crystal; symmetry; functional; remark; InGa2P2As–AlGa2P2As mixing energy (Imm2 endmembers as reference) [meV per atom]
Ga4InAlP4As2; Cm; r2SCAN; doubtful: it includes the strain energy of another functional's geometry; 3.669